DFT results

compound	symmetry	case	measured	functional	result
Hf2ZrNi9	P63/mmc	(10-11) surface, no spin	-	r2SCAN meta-GGA	electron work function 4.5 eV
wurtzite lithium bromide	-	-	LiBr (rock salt, Fm-3m): band gap 7.6 eV (mostly low-temperature values)	HSE06 hybrid DFT	calculated lowest direct bandgap 6.21 eV
Mn6VNb2	Cm, #8	-	-	r2SCAN meta-GGA	ρ 7.31 g cm⁻³; E_hull (compound itself excluded from the hull) 106 meV per atom; cohesive energy per atom 4.07 eV/atom; DOS at the Fermi level 0.78 per eV per atom
NbGe3	P-1, #2	-	-	r2SCAN meta-GGA	V/N 18 A^3/atom